Calculated properties

CaIrP₂Rh in P3₂21, No. 154; r2SCAN; elastic constant (C11) 198 GPa; elastic constant (C12) 117 GPa; elastic constant (C13) 105 GPa; elastic constant (C33) 230 GPa; elastic constant (C44) 67.6 GPa; elastic constant (C14) 2.2 GPa